DFT results

RPBE on r²SCAN geometries run on ZrB2 in P6/mmm, dissolved Sb, rich limits set by the pure elements or spontaneous vacancies, ignoring other compounds (remark: the same calculation in r2SCAN missed its lab check; may not be converged with the cell's size; this route is in doubt) finished: equilibrium activation energy of diffusion by Zr vacancies, from its most stable site (Zr-rich) = 10.48 eV, equilibrium activation energy of diffusion by Zr vacancies, from its most stable site (B-rich) = 6.22 eV